Calculated properties

When the GeH3(CN) structure is calculated with r²SCAN-D4, the volume per mole of formula units is 48.7 cm³/mol and the ρ is 2.09 g/cm3.